We ran PBE on AlFe3Co2Ni2 (space group I4mm) (remark: doubtful: it includes the strain energy of another functional's geometry) and found that its Fe2CoNi–Al2CoNi mixing energy (P4/mmm endmembers as reference) is -8.354 meV/atom.
We ran revPBE on AlFeCoNi (space group I4/mmm) (remark: doubtful: it includes the strain energy of another functional's geometry) and found that its Fe2CoNi–Al2CoNi mixing energy (P4/mmm endmembers as reference) is -39.48 meV/atom.